Calculated properties

Within r2SCAN+rVV10, a free-standing (211) slab of antipolar orthorhombic (Pbca) HfO2 with 5 cation layers (4 adsorbed H2O per face per 89 Å² surface unit cell, indices based on a 10.0 × 5.2 × 5.0 Å unit cell) (remark: this method missed its lab check) is found to have a specific surface energy (mean of both faces, relative to the crystal and free H2O at 0 K) of 0.5 J/m^2 and a binding energy per adsorbed H2O relative to the pristine film (negative for favorable binding) of -1.572 eV.
Within ωB97M-V//r2SCAN+rVV10, WF6 adsorbed on amorphous SiO2 (F: 4.1 nm⁻²) (0.69 intact molecules per nm²) (remark: not checked against measurements; one small patch, and a learned potential made the glass; the surface is metastable, as it has a lower form) is found to have an adsorption energy (negative if bound) of -0.49 eV.